Simulation summary

Pt2SnBi (Pmmn) by r2SCAN meta-GGA → absorption of a small sphere in water (400 to 700 nm) 17 μm²/μm³, absorption of a small sphere in water (700 to 1350 nm) 3.2 μm²/μm³
Y3HfRu4 (R-3m) by r2SCAN meta-GGA → absorption of a small sphere in water (400 to 700 nm) 17 μm²/μm³, absorption of a small sphere in water (700 to 1350 nm) 8.6 μm²/μm³